With r²SCAN, we obtain for phosphorus impurity at the CSL Σ5 (310)[001] symmetric tilt boundary in fcc rhodium (area per solute atom of 0.91 nm²) (remark: not checked against measurements) a segregation energy to the free surface, referenced to a substitutional solute in bulk Rh, most favourable site on either fracture surface (negative favours segregation) of -2.62 eV. Calculations on Zn at the Rh/β-Si$_{3}$N$_{4}$ coincidence phase boundary, (111) plane of Rh against (0001) plane of β-Si$_{3}$N$_{4}$ (1 solute per 1.56 nm², 25:3 surface unit cell match, twist angle 30°, Si$_{3}$N$_{4}$ strain 2% and 2%) with r²SCAN (remark: not checked against measurements; an idealized interface, with no sites tried inside the Si3N4; the host has moments that may be an artifact) yield a surface segregation energy, substitutional solute in bulk Rh to the Rh fracture surface, negative if bound of -0.51 eV.